DFT results

[HSE06 on r2SCAN geometries] β-phase Ga2O3 (C2/m) at a doping level of 1.6×10²¹ cm⁻³ (Mn substituting for 4.17% of the Ga atoms), neutral dopant in a periodic supercell, site coordinated by 6 O, undoped r2SCAN lattice parameters, Cs site symmetry, without SOC (remark: not checked against measurements; another form is close in energy, and other methods may prefer it): shift of the valence band edge on doping (aligned at the host's cores) = 0.004 eV, spectral weight kept by the valence band edge = 96 %, share of the valence band edge on Mn = 0.9 %, spin splitting of the valence band edge (minority minus majority) = 0.028 eV, shift of the conduction band edge on doping (aligned at the host's cores) = 0.109 eV, spectral weight kept by the conduction band edge = 92 %